DFT results

We ran PBE0-D3(BJ)/SMD//B3LYP-D4 on HF attack on Si(OH)F2-CH2SiH3 (a cluster representing SiC or SiCO) in water leading to Si–C cleavage (3 further explicit waters, etchant at 1 mol/L, associative path) (remark: this method missed its lab check) and found that its Gibbs free energy of association of the separated reactants into the reactant complex at 25 °C is 16.8 kJ mol⁻¹, its Gibbs free energy of the first transition state (Si-F bond formation and 2 H transfers) relative to the separated reactants at 25 °C is 53.0 kJ mol⁻¹, its ΔG(INT) vs. separated reactants (adduct, 25 °C) is 25.8 kJ mol⁻¹, its G_rel(TS2) at 25 °C (Si–C bond rupture and H transfer, separated reactants = 0) is 144.9 kJ mol⁻¹ and its Gibbs energy ΔG of the post-reactive complex relative to the reactants at infinite separation (25 °C) is -46.6 kJ mol⁻¹.

When the aqueous cleavage of the Ga-As bond of Ga(OH)2(H2O)-AsH2 (a cluster model of GaAs) by water (no further explicit waters, etchant at 1 mol/L, hydrolysis) is calculated with ωB97M-V/SMD//B3LYP-D4 (remark: this method missed its lab check; includes the metal's uptake of water; the metal may hold too few waters), the Gibbs free energy of association of the separated reactants into the reactant complex at 25 °C is 7.5 kJ mol⁻¹, the Gibbs energy of the first transition state relative to the separated reactants (2 H transfers, 25 °C) is 98.1 kJ/mol, the ΔG of INT relative to isolated reactants at 25 °C (bond uncleaved, no new non-water ligand on the metal) is 27.1 kJ mol⁻¹ and the Gibbs energy ΔG of the post-reactive complex relative to the reactants at infinite separation (25 °C) is 17.8 kJ mol⁻¹.

When the aqueous cleavage of the Si-O bond of Si(OH)2-O in the ring Si(OH)2O(Si(OH)2O)2 (a cluster model of strained SiO2) by acid hydrolysis with H3O⁺ (3 further explicit waters, etchant at 1 mol/L, associative path) is calculated with ωB97M-V/SMD//B3LYP-D4 (remark: this method missed its lab check; probably too high, as the hydronium must stay beside the bond), the Gibbs free energy of association of the separated reactants into the reactant complex at 25 °C is 24.9 kJ mol⁻¹, the relative Gibbs energy of TS1 (Si-O formation, 25 °C, separated reactants taken as zero) is 73.0 kJ mol⁻¹, the ΔG of the first intermediate (adduct) vs. separated reactants at 25 °C is 63.6 kJ mol⁻¹, the G_rel of the 2nd TS (H transfer, 25 °C, reference: reactants at infinite separation) is 85.0 kJ mol⁻¹, the G_rel of intermediate 2 (adduct, 25 °C, reference: reactants at infinite separation) is 84.4 kJ mol⁻¹ and the Gibbs free energy of TS3 (Si-O bond cleavage and H transfer) relative to the separated reactants at 25 °C is 88.4 kJ mol⁻¹.

When the aqueous cleavage of the B-O bond of B(OH)2-OB(OH)2 (a cluster model of B2O3) by HF2⁻ (3 further explicit waters, etchant at 1 mol/L, associative path) is calculated with LC-ωPBE-D3(BJ)/SMD//B3LYP-D4 (remark: this method missed its lab check), the Gibbs free energy of association of the separated reactants into the reactant complex at 25 °C is 13.0 kJ mol⁻¹, the first transition-state free energy with respect to infinitely separated reactants (boron–fluorine bond formation and hydrogen transfer, 25 °C) is 52.4 kJ mol⁻¹, the ΔG(INT) vs. separated reactants (adduct, 25 °C) is 14.3 kJ mol⁻¹, the Gibbs energy of the B–O cleavage/H-transfer transition state TS2 at 25 °C relative to the reactants at infinite separation is 49.0 kJ mol⁻¹ and the Gibbs energy ΔG of the post-reactive complex relative to the reactants at infinite separation (25 °C) is -2.9 kJ mol⁻¹.

When Ga-N bond breaking by HF(aq) in GaN modeled as a Ga(OH)2(H2O)-NH2 cluster (3 further explicit waters, etchant at 1 mol/L, a path on which the metal first binds the new group) is calculated with ωB97M-V/SMD//B3LYP-D4 (remark: this method missed its lab check; includes the metal's uptake of water; the metal may hold too few waters), the Gibbs free energy of association of the separated reactants into the reactant complex at 25 °C is 17.8 kJ mol⁻¹, the Gibbs free energy of the first transition state (Ga-F bond formation and 3 H transfers) relative to the separated reactants at 25 °C is 23.6 kJ mol⁻¹, the free energy at 25 °C of the intermediate with the bond unbroken and a new non-aqua ligand on the metal centre, relative to the isolated reactants is -9.4 kJ mol⁻¹, the Gibbs energy of the Ga–N cleavage transition state (TS2) at 25 °C measured from the reactants at infinite separation is 31.9 kJ mol⁻¹ and the Gibbs energy ΔG of the post-reactive complex relative to the reactants at infinite separation (25 °C) is -12.1 kJ mol⁻¹.

We ran PBE0-D3(BJ)/SMD//B3LYP-D4 on the aqueous cleavage of the Si-F bond of SiF3-F by H3PO4 (3 further explicit waters, etchant at 1 mol/L, associative path) (remark: this method missed its lab check) and found that its Gibbs free energy of association of the separated reactants into the reactant complex at 25 °C is 31.6 kJ mol⁻¹, its first transition-state free energy with respect to infinitely separated reactants (silicon–oxygen bond formation and hydrogen transfer, 25 °C) is 39.3 kJ mol⁻¹, its ΔG of the first intermediate (adduct) vs. separated reactants at 25 °C is -10.7 kJ mol⁻¹, its relative free energy of TS2 at 25 °C (Si-O bond formation, separated reactants taken as zero) is 9.3 kJ mol⁻¹, its G_rel of intermediate 2 (adduct, 25 °C, reference: reactants at infinite separation) is -12.9 kJ mol⁻¹ and its Gibbs free energy of TS3 (Si-F bond cleavage and H transfer) relative to the separated reactants at 25 °C is 40.4 kJ mol⁻¹.

When the aqueous cleavage of the Si-O bond of SiF3-OB(OH)2 (a cluster model of borosilicate glass) by water (3 further explicit waters, in pure water, associative path) is calculated with r2SCAN-D4/SMD//B3LYP-D4 (remark: this method missed its lab check), the Gibbs free energy of association of the separated reactants into the reactant complex at 25 °C is 7.0 kJ mol⁻¹, the relative Gibbs energy of TS1 (Si-O formation, 25 °C, separated reactants taken as zero) is 26.9 kJ mol⁻¹, the ΔG of the first intermediate (adduct) vs. separated reactants at 25 °C is 2.8 kJ mol⁻¹, the G_rel of intermediate 2 (adduct, 25 °C, reference: reactants at infinite separation) is -4.9 kJ mol⁻¹, the ΔG(separated reactants → H-transfer TS3) at 25 °C is 9.6 kJ mol⁻¹ and the G(INT3, adduct) − G(separated reactants) at 25 °C is 12.5 kJ mol⁻¹.

When the aqueous-phase peracetic acid oxidation of the Ge-Si bond in a GeH2(SiH3)-SiH3 cluster representing SiGe (3 further explicit waters, etchant at 1 mol/L, one-step oxidation) is calculated with r2SCAN-D4/SMD//B3LYP-D4 (remark: this method missed its lab check), the Gibbs free energy of association of the separated reactants into the reactant complex at 25 °C is 24.2 kJ mol⁻¹, the Gibbs energy of the transition state relative to the separated reactants (Ge-O forms, Si-O forms, Ge-Si breaks, O-O breaks and 2 H transfers, 25 °C) is 70.9 kJ/mol and the Gibbs energy ΔG of the post-reactive complex relative to the reactants at infinite separation (25 °C) is -386.1 kJ mol⁻¹.

When the aqueous cleavage of the Si-N bond of Si(OH)3-NH2 (a cluster model of silicon nitride) by NH2OH (by its O) (3 further explicit waters, etchant at 1 mol/L, associative path) is calculated with ωB97M-V/SMD//B3LYP-D4 (remark: this method missed its lab check), the Gibbs free energy of association of the separated reactants into the reactant complex at 25 °C is 25.7 kJ mol⁻¹, the relative Gibbs energy of TS1 (Si-O formation, 25 °C, separated reactants taken as zero) is 50.3 kJ mol⁻¹, the ΔG of the first intermediate (adduct) vs. separated reactants at 25 °C is 23.4 kJ mol⁻¹, the G_rel of intermediate 2 (adduct, 25 °C, reference: reactants at infinite separation) is -2.5 kJ mol⁻¹, the Gibbs free energy of TS3 (Si-N bond cleavage) relative to the separated reactants at 25 °C is 15.5 kJ mol⁻¹ and the Gibbs energy ΔG of the post-reactive complex relative to the reactants at infinite separation (25 °C) is -22.4 kJ mol⁻¹.

We ran ωB97M-V/C-PCM//B3LYP-D4 on the aqueous cleavage of the Ga-P bond of Ga(OH)2(H2O)-PH2 (a cluster model of GaP) by HF (2 further explicit waters, etchant at 1 mol/L, a path on which the metal first binds the new group) (remark: this method missed its lab check; includes the metal's uptake of water; the metal may hold too few waters) and found that its Gibbs free energy of association of the separated reactants into the reactant complex at 25 °C is -13.3 kJ mol⁻¹, its Gibbs energy of the first transition state relative to the separated reactants (Ga-F forms, Ga-O breaks and 2 H transfers, 25 °C) is 19.1 kJ/mol, its Gibbs free energy at 25 °C of intermediate Int1 (after the metal binds a new ligand other than water, before bond cleavage) referenced to the infinitely separated reactants is -31.3 kJ mol⁻¹, its G_rel of the 2nd TS (H transfer, 25 °C, reference: reactants at infinite separation) is 36.6 kJ mol⁻¹, its relative Gibbs energy ΔG of INT2 (bond uncleaved, incoming non-water group bound to the metal, 25 °C, separated reactants as zero) is -18.4 kJ mol⁻¹ and its Gibbs energy ΔG of the post-reactive complex relative to the reactants at infinite separation (25 °C) is -33.5 kJ mol⁻¹.

We ran r2SCAN-D4/SMD//B3LYP-D4 on aqueous-phase scission of the indium–oxygen bond in In(OH)2(H2O)-OIn(OH)2(H2O) (a molecular model for In2O3) by the HF2⁻ ion (3 further explicit waters, etchant at 1 mol/L, a path on which the metal first binds the new group) (remark: this method missed its lab check; includes the metal's uptake of water; the metal may hold too few waters; forms with a further bridge, which can be much lower, were left out) and found that its Gibbs free energy of association of the separated reactants into the reactant complex at 25 °C is -41.9 kJ mol⁻¹, its relative Gibbs energy of TS1 (In-F formation, 25 °C, separated reactants taken as zero) is -38.1 kJ mol⁻¹, its Gibbs free energy at 25 °C of intermediate Int1 (after the metal binds a new ligand other than water, before bond cleavage) referenced to the infinitely separated reactants is -78.2 kJ mol⁻¹, its relative free energy of TS2 at 25 °C (In-F bond formation, separated reactants taken as zero) is -59.7 kJ mol⁻¹, its relative Gibbs energy ΔG of INT2 (bond uncleaved, incoming non-water group bound to the metal, 25 °C, separated reactants as zero) is -97.4 kJ mol⁻¹ and its Gibbs free energy of TS3 (In-O bond cleavage) relative to the separated reactants at 25 °C is -63.0 kJ mol⁻¹.

When the aqueous cleavage of the Si-H bond of Si(SiH3)3-H (a cluster model of silicon) by OH⁻ with N(CH3)4⁺ (3 further explicit waters, etchant at 1 mol/L, its parts already together, associative path) is calculated with ωB97M-V/C-PCM//B3LYP-D4 (remark: this method missed its lab check), the Gibbs free energy of association of the separated reactants into the reactant complex at 25 °C is 32.2 kJ mol⁻¹, the relative Gibbs energy of TS1 (Si-O formation, 25 °C, separated reactants taken as zero) is 38.9 kJ mol⁻¹, the ΔG of the first intermediate (adduct) vs. separated reactants at 25 °C is 16.4 kJ mol⁻¹, the Gibbs energy of the 2nd intermediate with respect to the infinitely separated reactants at 25 °C (bond ruptured, new group attached to the centre) is 61.7 kJ mol⁻¹, the free energy at 25 °C of the third activated complex (2 hydrogen transfers) with the separated reactants taken as zero is 68.4 kJ mol⁻¹ and the Gibbs energy ΔG of the post-reactive complex relative to the reactants at infinite separation (25 °C) is -61.3 kJ mol⁻¹.

When the aqueous reaction Si(OH)3-N(SiH3)2 + F⁻ (Si–N cleavage, SiN_x cluster model) (3 further explicit waters, etchant at 1 mol/L, associative path) is calculated with ωB97M-V/SMD//B3LYP-D4 (remark: this method missed its lab check), the Gibbs free energy of association of the separated reactants into the reactant complex at 25 °C is 11.8 kJ mol⁻¹, the relative Gibbs energy of TS1 (Si-F formation, 25 °C, separated reactants taken as zero) is 37.1 kJ mol⁻¹, the ΔG of the first intermediate (adduct) vs. separated reactants at 25 °C is 24.1 kJ mol⁻¹, the G_rel of the 2nd TS (H transfer, 25 °C, reference: reactants at infinite separation) is 80.1 kJ mol⁻¹, the G_rel of intermediate 2 (adduct, 25 °C, reference: reactants at infinite separation) is 75.8 kJ mol⁻¹ and the Gibbs energy ΔG of the post-reactive complex relative to the reactants at infinite separation (25 °C) is 5.3 kJ mol⁻¹.

We ran PBE0-D3(BJ)/SMD//B3LYP-D4 on the aqueous cleavage of the Si-O bond of Si(CH3)(OH)2-OSiH3 (a cluster model of a low-k organosilicate) by H2SO4 (3 further explicit waters, etchant at 1 mol/L, its parts already together, associative path) (remark: this method missed its lab check) and found that its Gibbs free energy of association of the separated reactants into the reactant complex at 25 °C is 3.9 kJ mol⁻¹, its first transition-state free energy with respect to infinitely separated reactants (silicon–oxygen bond formation and hydrogen transfer, 25 °C) is 63.6 kJ mol⁻¹, its ΔG(INT) vs. separated reactants (adduct, 25 °C) is 57.0 kJ mol⁻¹, its Gibbs energy of the Si–O cleavage/H-transfer transition state TS2 at 25 °C relative to the reactants at infinite separation is 81.4 kJ mol⁻¹ and its Gibbs energy ΔG of the post-reactive complex relative to the reactants at infinite separation (25 °C) is 28.0 kJ mol⁻¹.

We ran ωB97M-V/C-PCM//B3LYP-D4 on the aqueous-phase peracetic acid oxidation of the Si-Ge bond in a Si(SiH3)2(OH)-GeH3 cluster representing SiGe (3 further explicit waters, etchant at 1 mol/L, multistep oxidation) (remark: this method missed its lab check) and found that its Gibbs free energy of association of the separated reactants into the reactant complex at 25 °C is 24.1 kJ mol⁻¹, its Gibbs free energy of the first transition state (Si-O bond formation and 2 H transfers) relative to the separated reactants at 25 °C is 91.0 kJ mol⁻¹, its ΔG(INT) vs. separated reactants (adduct, 25 °C) is 84.2 kJ mol⁻¹, its free energy of the second transition state (formation of the Ge-O bond with cleavage of the Si-Ge and O-O bonds) with respect to the isolated reactants at 25 °C is 95.1 kJ mol⁻¹ and its Gibbs energy ΔG of the post-reactive complex relative to the reactants at infinite separation (25 °C) is -428.5 kJ mol⁻¹.

We ran DLPNO-CCSD(T)/CBS//B3LYP-D4 plus ωB97M-V/SMD solvation on F⁻-mediated splitting of Si(GeH3)(OH)2-GeH3 (SiGe model cluster) at its Si–Ge bond under aqueous conditions (3 further explicit waters, etchant at 1 mol/L, associative path) (remark: this method missed its lab check) and found that its Gibbs free energy of association of the separated reactants into the reactant complex at 25 °C is 20.9 kJ mol⁻¹, its relative Gibbs energy of TS1 (Si-F formation, 25 °C, separated reactants taken as zero) is 49.8 kJ mol⁻¹, its ΔG of the first intermediate (adduct) vs. separated reactants at 25 °C is 23.2 kJ mol⁻¹, its Gibbs energy of the Si–Ge cleavage transition state (TS2) at 25 °C measured from the reactants at infinite separation is 27.6 kJ mol⁻¹, its Gibbs energy of the 2nd intermediate with respect to the infinitely separated reactants at 25 °C (bond ruptured, new group attached to the centre) is 8.2 kJ mol⁻¹ and its ΔG(separated reactants → H-transfer TS3) at 25 °C is 18.0 kJ mol⁻¹.

When the aqueous cleavage of the Si-C bond of Si(OH)2F-CH2SiH3 (a cluster model of SiC or SiCO) by OH⁻ (3 further explicit waters, etchant at 1 mol/L, associative path) is calculated with LC-ωPBE-D3(BJ)/SMD//B3LYP-D4 (remark: this method missed its lab check), the Gibbs free energy of association of the separated reactants into the reactant complex at 25 °C is -16.2 kJ mol⁻¹, the Gibbs free energy of the first transition state (Si-O bond formation and 2 H transfers) relative to the separated reactants at 25 °C is 43.5 kJ mol⁻¹, the ΔG(INT) vs. separated reactants (adduct, 25 °C) is 6.4 kJ mol⁻¹, the G_rel(TS2) at 25 °C (Si–C bond rupture and H transfer, separated reactants = 0) is 111.5 kJ mol⁻¹ and the Gibbs energy ΔG of the post-reactive complex relative to the reactants at infinite separation (25 °C) is -89.7 kJ mol⁻¹.

When the aqueous cleavage of the Si-F bond of Si(OSiH3)3-F (a cluster model of fluorinated SiO2) by HO2⁻ (keeping its O-O bond) (3 further explicit waters, etchant at 1 mol/L, associative path) is calculated with LC-ωPBE-D3(BJ)/SMD//B3LYP-D4 (remark: this method missed its lab check), the Gibbs free energy of association of the separated reactants into the reactant complex at 25 °C is 27.1 kJ mol⁻¹, the ΔG(INT) vs. separated reactants (adduct, 25 °C) is -11.3 kJ mol⁻¹, the Gibbs energy of the Si–F cleavage transition state (TS2) at 25 °C measured from the reactants at infinite separation is 15.5 kJ mol⁻¹ and the Gibbs energy ΔG of the post-reactive complex relative to the reactants at infinite separation (25 °C) is -2.0 kJ mol⁻¹.

We ran ωB97M-V/SMD//B3LYP-D4 on aqueous Si-N acid hydrolysis of SiF3-NHSiH3 (SiN cluster model) with H3O⁺ (3 further explicit waters, etchant at 1 mol/L, associative path) (remark: this method missed its lab check; probably too high, as the hydronium must stay beside the bond) and found that its Gibbs free energy of association of the separated reactants into the reactant complex at 25 °C is 36.1 kJ mol⁻¹, its relative Gibbs energy of TS1 (Si-O formation, 25 °C, separated reactants taken as zero) is 52.3 kJ mol⁻¹, its ΔG of the first intermediate (adduct) vs. separated reactants at 25 °C is 46.3 kJ mol⁻¹, its ΔG(TS2, 2 H transfers) vs. separated reactants at 25 °C is 52.9 kJ mol⁻¹ and its Gibbs energy ΔG of the post-reactive complex relative to the reactants at infinite separation (25 °C) is -22.4 kJ mol⁻¹.

When the aqueous cleavage of the Ge-Ge bond of GeH3-GeH3 (a cluster model of germanium) by F⁻ (3 further explicit waters, etchant at 1 mol/L, direct path with no adduct) is calculated with PBE0-D3(BJ)/SMD//B3LYP-D4 (remark: this method missed its lab check), the Gibbs free energy of association of the separated reactants into the reactant complex at 25 °C is 30.9 kJ mol⁻¹, the Gibbs energy of the first intermediate relative to the separated reactants (with the bond broken and a new group on the center, 25 °C) is 136.7 kJ/mol, the Gibbs energy of the 2nd intermediate with respect to the infinitely separated reactants at 25 °C (bond ruptured, new group attached to the centre) is 138.3 kJ mol⁻¹, the ΔG(separated reactants → H-transfer TS3) at 25 °C is 152.5 kJ mol⁻¹ and the Gibbs energy ΔG of the post-reactive complex relative to the reactants at infinite separation (25 °C) is 71.3 kJ mol⁻¹.

When the aqueous cleavage of the Si-Si bond of SiH2(OH)-SiH2CH3 (a cluster model of carbon-doped silicon) by OH⁻ (3 further explicit waters, etchant at 1 mol/L, associative path) is calculated with DLPNO-CCSD(T)/CBS//B3LYP-D4 plus ωB97M-V/SMD solvation (remark: this method missed its lab check), the Gibbs free energy of association of the separated reactants into the reactant complex at 25 °C is -11.7 kJ mol⁻¹, the relative Gibbs energy of TS1 (Si-O formation, 25 °C, separated reactants taken as zero) is 49.0 kJ mol⁻¹, the ΔG(INT) vs. separated reactants (adduct, 25 °C) is 20.9 kJ mol⁻¹, the ΔG(TS2) vs. separated reactants (Si-Si breaks, H transfer, 25 °C) is 51.2 kJ mol⁻¹ and the Gibbs energy ΔG of the post-reactive complex relative to the reactants at infinite separation (25 °C) is -112.7 kJ mol⁻¹.

When the aqueous cleavage of the Si-Sb bond of SiH2(OH)-SbH2 (a cluster model of antimony-doped silicon) by HF2⁻ (3 further explicit waters, etchant at 1 mol/L, associative path) is calculated with ωB97M-V/SMD//B3LYP-D4 (remark: this method missed its lab check), the Gibbs free energy of association of the separated reactants into the reactant complex at 25 °C is 16.2 kJ mol⁻¹, the ΔG of the first intermediate (adduct) vs. separated reactants at 25 °C is 31.9 kJ mol⁻¹, the Gibbs energy of the 2nd intermediate with respect to the infinitely separated reactants at 25 °C (bond ruptured, new group attached to the centre) is 12.9 kJ mol⁻¹, the ΔG(separated reactants → H-transfer TS3) at 25 °C is 29.2 kJ mol⁻¹ and the Gibbs energy ΔG of the post-reactive complex relative to the reactants at infinite separation (25 °C) is -81.6 kJ mol⁻¹.

When the aqueous oxidation of the Si-Si bond of Si(OH)2F-SiH3 (a cluster model of silicon) by HO2⁻ (3 further explicit waters, etchant at 1 mol/L, multistep oxidation) is calculated with DLPNO-CCSD(T)/CBS//B3LYP-D4 plus ωB97M-V/SMD solvation (remark: this method missed its lab check), the Gibbs free energy of association of the separated reactants into the reactant complex at 25 °C is -24.6 kJ mol⁻¹, the relative Gibbs energy of TS1 (Si-O formation, 25 °C, separated reactants taken as zero) is 4.9 kJ mol⁻¹, the ΔG(INT) vs. separated reactants (adduct, 25 °C) is -27.1 kJ mol⁻¹, the Gibbs free energy of TS2 (Si–O formation, Si–Si and O–O cleavage, H transfer) relative to the separated reactants at 25 °C is -1.5 kJ mol⁻¹ and the Gibbs energy ΔG of the post-reactive complex relative to the reactants at infinite separation (25 °C) is -575.9 kJ mol⁻¹.

We ran ωB97M-V/C-PCM//B3LYP-D4 on Al-O bond breaking by H2O2(aq), without O-O scission, in Al2O3 modeled as an Al(OH)F(H2O)-OAl(OH)2(H2O) cluster (3 further explicit waters, etchant at 1 mol/L, a path on which the metal first binds the new group) (remark: this method missed its lab check; includes the metal's uptake of water; the metal may hold too few waters; forms with a further bridge, which can be much lower, were left out) and found that its Gibbs free energy of association of the separated reactants into the reactant complex at 25 °C is -8.8 kJ mol⁻¹, its relative Gibbs energy of TS1 (Al-O formation, 25 °C, separated reactants taken as zero) is -12.2 kJ mol⁻¹, its Gibbs free energy at 25 °C of intermediate Int1 (after the metal binds a new ligand other than water, before bond cleavage) referenced to the infinitely separated reactants is -29.8 kJ mol⁻¹, its ΔG(TS2, 3 H transfers) vs. separated reactants at 25 °C is -4.7 kJ mol⁻¹, its relative Gibbs energy ΔG of INT2 (bond uncleaved, incoming non-water group bound to the metal, 25 °C, separated reactants as zero) is -40.8 kJ mol⁻¹ and its Gibbs free energy of TS3 (Al-O bond cleavage) relative to the separated reactants at 25 °C is 18.1 kJ mol⁻¹.